First-principles data

TaTiO4 (space group Cmmm) by PBEsol → total magnetic moment per atom 0.11 μB/atom
VS2 (space group P-3m1) by PBE+D3(BJ) → D(E) averaged from about 0.2 eV below to about 0.2 eV above E$_F$ 0.684 states/eV per atom, average v$_F$ 3.409 10⁵ m/s